Computed values

Calculations on As substituting for Ni in Ni3Si [Pm-3m] (1 in 24) with vdW-DF-cx yield a DOS within ~0.4 eV of EF of 0.582 states/eV per atom.
With DFT (PBEsol), we obtain for Cr substituting for V in VMo2S4 [P-1] (1 in 4) (remark: doubtful: the cells may differ in a second way, such as a distortion that only some of them made, so their differences needn't come from the stated change) a DOS within ~0.4 eV of EF of 0.491 states/eV per atom.
With r²SCAN+SOC, we obtain for a neutral W vacancy in WMo5N6 [R32] (48-atom cell) a DOS within ~0.4 eV of EF of 0.489 states/eV per atom.
Calculations on an In-on-Ir substitution (In_Ir) in tetragonal Al3Co2Ir [#123] (1 in every 4 substituted) with rVV10 yield a DOS within ~0.4 eV of EF of 0.429 states/eV per atom, a DOS spin polarization near EF of 17.28 % and a maximum local spin moment of 0.511 μB.
Calculations on a neutral Mg vacancy in Mg2La3In4 [C2/m] (36-atom cell) with optPBE-vdW yield a DOS within ~0.4 eV of EF of 0.717 states/eV per atom.
With hybrid DFT (HSE06), we obtain for a vanadium-on-Ti substitution in rhombohedral AsCTi2 [#166] (1 in every 14 substituted) a DOS within ~0.4 eV of EF of 0.427 states/eV per atom.
With r²SCAN+rVV10, we obtain for the neutral Si self-interstitial (Si_i) in tetragonal Ga4SiSr2Zn3 [#115] (periodic cell with 30 atoms) a DOS within ~0.4 eV of EF of 0.268 states/eV per atom.
Calculations on cubic ordered ScTe0.25Se0.75 [#221] with DFT (r2SCAN) yield a DOS within ~0.4 eV of EF of 0.680 states/eV per atom.
With DFT (r2SCAN), we obtain for cubic FeTa2V [#221] a DOS within ~0.4 eV of EF of 0.720 states/eV per atom.
Calculations on a Cu-on-Pt substitution (Cu_Pt) in hexagonal In2Pt3 [#194] (1 in every 24 substituted) with DFT (r2SCAN) yield a DOS within ~0.4 eV of EF of 0.217 states/eV per atom.
Calculations on Sc4IrCu2In [C2/m] with HISS+SOC yield a DOS within ~0.4 eV of EF of 0.439 states/eV per atom.
With DFT (LDA), we obtain for a neutral Se vacancy (V_Se) in monoclinic Ge3Se2TeY6 [#12] (periodic cell with 36 atoms) a DOS within ~0.4 eV of EF of 0.310 states/eV per atom.